First-principles data

Q: What does r²SCAN+rVV10 give for polar orthorhombic ZrO2 (space group Pca2_1) with compensating V_O on 3.12% of O sites and La on 12.5% of cation sites, the dopants filling adjacent cation planes normal to the b axis in turn (uniform P → −P switching, polar ↔ spacer layer conversion, unstressed Zr28La4O62 cell) (remark: this method missed its lab check; real films switch at far lower fields)?
A: The Ec (intrinsic, max. path slope, forward) is 7.8 MV/cm and the intrinsic coercive field from max. dE/dP along the path, backward switching is 3.6 MV/cm.

Q: What does r2SCAN give for the polar Pca2₁ phase of HfO2 with 3.12 cat.% Sr and compensating vacancies on 1.56% of O sites (ε = +1% (biaxial), (001) film, Hf31SrO63 SQS supercell, uniform P reversal, spacer and polar layers trading places) (remark: the same calculation in r2SCAN+rVV10 missed its lab check; real films switch at far lower fields)?
A: The Ec (intrinsic, max. path slope, forward) is 19.6 MV/cm and the intrinsic coercive field from max. dE/dP along the path, backward switching is 15.1 MV/cm.

Q: What does r²SCAN+rVV10 give for La-doped wurtzite Al0.67Sc0.33N with La on 16.7% of cation sites ((0001) thin film, in-plane biaxial strain 0%, one Al24Sc16La8N48 quasirandom supercell, homogeneous ferroelectric switching along the path through the planar h-BN-like configuration) (remark: this method missed its lab check; real films switch at far lower fields)?
A: The Ec (intrinsic, max. path slope, forward) is 25.4 MV/cm and the intrinsic coercive field from max. dE/dP along the path, backward switching is 24.0 MV/cm.

Q: What does LDA give for Be-doped wurtzite AlN with 6.25% cation substitution and compensating N vacancies on 2.08% of N sites (zero stress, single Al45Be3N47 SQS, homogeneous polarization switching via the nonpolar h-BN-like phase) (remark: the same calculation in r2SCAN+rVV10 missed its lab check; real films switch at far lower fields)?
A: The Ec (intrinsic, max. path slope, forward) is 24.4 MV/cm and the intrinsic coercive field from max. dE/dP along the path, backward switching is 24.2 MV/cm.

Task: estimate the r²SCAN+rVV10 result for Lu-doped wurtzite Ga0.75Sc0.25N with Lu on 2.08% of cation sites (zero stress, single Ga35Sc12LuN48 SQS, homogeneous polarization switching via the nonpolar h-BN-like phase) (remark: this method missed its lab check; real films switch at far lower fields).
Answer: Ec (intrinsic, max. path slope, forward) 24.7 MV/cm and intrinsic coercive field from max. dE/dP along the path, backward switching 24.3 MV/cm

Task: estimate the LDA result for La-doped wurtzite Al0.75Sc0.25N with La on 16.7% of cation sites ((0001) thin film, in-plane biaxial strain -1%, one Al28Sc12La8N48 quasirandom supercell, homogeneous ferroelectric switching along the path through the planar h-BN-like configuration) (remark: the same calculation in r2SCAN+rVV10 missed its lab check; real films switch at far lower fields).
Answer: Ec (intrinsic, max. path slope, forward) 27.0 MV/cm and intrinsic coercive field from max. dE/dP along the path, backward switching 29.5 MV/cm

Task: estimate the LDA result for polar orthorhombic (Pca21) ZrO2 with Si on 6.25% of the cation sites (stress-free, one quasi-random Zr30Si2O64 cell, uniform polarization reversal with the polar and spacer layers swapping roles) (remark: the same calculation in r2SCAN+rVV10 missed its lab check; real films switch at far lower fields).
Answer: Ec (intrinsic, max. path slope, forward) 16.5 MV/cm and intrinsic coercive field from max. dE/dP along the path, backward switching 7.5 MV/cm

Q: What does r²SCAN+rVV10 give for the polar Pca2₁ phase of ZrO2 with 6.25 cat.% Gd and compensating vacancies on 1.56% of O sites (ε = -1% (biaxial), (111) film, Zr30Gd2O63 SQS supercell, uniform P reversal, spacer and polar layers trading places) (remark: this method missed its lab check; real films switch at far lower fields)?
A: The Ec (intrinsic, max. path slope, forward) is 5.2 MV/cm and the intrinsic coercive field from max. dE/dP along the path, backward switching is 4.3 MV/cm.